First-principles data

| Formula | Space group | Case | Functional | Remark | Result |
|---|---|---|---|---|---|
| ordered NiTe0.5Se1.5 | R-3m | two-dimensional crystal, 2 layers | PBEsol+DMFT | - | largest lasting moment of a d shell in the paramagnet 0.087 μB; largest instantaneous moment of a d shell 1.101 μB; mass enhancement of the quasiparticles 1.112 |
| Ag3P11 | Cm | - | HSE06 | - | calculated widest gap near the Fermi level 1.447 eV; calculated gap between filled and empty levels 1.447 eV |
| KNbO3 | P4mm | Co substituting for Nb, 25% Co | AM05 | - | net spin moment of the cell 2 μB; largest spin moment on one atom 1.054 μB |
| TaNb4VN6 | R3 | neutral V-on-Ta antisite, 48-atom cell | BEEF-vdW | - | density of states within about 0.4 eV of the Fermi level 0.257 states/eV per atom |
| barium copper oxide (Ba2Cu2O3) | C2/m | (100) slab, 6.5 Å film | SG4 | - | electron affinity 1.68 eV |
| intermetallic Ti5Co3Al2(101) surface | P4/mmm | 11.3 Å film | r2SCAN | doubtful | work function 3.80 eV |
| VPd5 | Cmmm | (010) surface, 22.8 Å film | PBEsol | - | surface energy 1.68 J/m² |
| lithium beryllium antimonide (LiBeSb) | Cmc2_1 | Hg_Li defect, 1 in 8 | r²SCAN+SOC | - | substitution energy 2.87 eV |
| LaTiP2O8 | C2 | - | HSE06 | - | calculated gap between filled and empty levels 3.224 eV; largest spin moment on one atom 0.756 μB |
| YRhBi2 | P4/nmm | (100) surface, 9.0 Å film | BEEF-vdW | doubtful: it includes the strain energy of another functional's geometry | surface energy 0.64 J/m² |
| tantalum vanadium oxide (Ta2VO6) | P4_2/mnm | Al_V defect, 1 in 4 | r2SCAN | not the ground state; doubtful: the moment doesn't fit the electron count, so bands are partly filled on this k-mesh | net spin moment of the cell 8.651 μB; largest spin moment on one atom 2.192 μB |
| B20 CoSi | P213 | Ag substituting for Si, 6.25% Ag | r²SCAN+rVV10 | doubtful: the moment doesn't fit the electron count, so bands are partly filled on this k-mesh | net spin moment of the cell 4.552 μB; largest spin moment on one atom 0.601 μB |